Computed values

* Hf6Re2WPt3 (space group Cmmm): PET-OMat-S (machine-learned potential) compression modulus 183 GPa
* Zr3Sc5Fe2Co6 (space group C2): PBEsol+DMFT calculated E_gap 0.0 eV
* Ga2Al4N3P3 (space group P3m1): WC calculated HOMO-LUMO gap 0.000 eV
* SrYAgSSe2 (space group Cmcm), (110) face, 3.9 Å thin film: HSE06 calculated E_gap 2.1 eV
* tetragonal scheelite BiVO4, Te incorporated on the vanadium sublattice, 1/4 substitution: PBEsol (remark: doubtful) net spin magnetic moment per cell 0.333 μB, maximum local spin moment 0.057 μB
* PtTeSe4 (space group C2/m), 2D sheet, number of layers: 2: HSE06+D3(BJ) E_vac − E_CBM 4.8 eV
* LuCuIn (space group P-62m), (10-10) face, 6.3 Å thin film: BEEF-vdW (remark: doubtful: it includes the strain energy of another functional's geometry) surface energy 1.3 J/m²
* Sr2Cu2ZnO2Se2 (space group I4/mmm), (100) surface, 4.0 Å film: HSE06 valence band maximum below the vacuum level 3.7 eV
* SrAgCuSi2 (space group I-4m2), Cd substituting for Ag, 1 in 5: HSE06 substitution energy E_sub 0.0 eV
* Ca2PdAu (space group Cmmm): HSE06 volume per atom 23 Å3/atom
* Y3Ta6ON11 (space group Cm), far pair: OFR2 mean density of states in a window of roughly ±0.4 eV centred on E_F 0.224 states/eV per atom
* Hf2ZnC (space group R-3m): MS-B86bl mean density of states in a window of roughly ±0.2 eV centred on E_F 0.424 states/eV per atom, mean Fermi velocity ⟨v_F⟩ 4.298 10⁵ m/s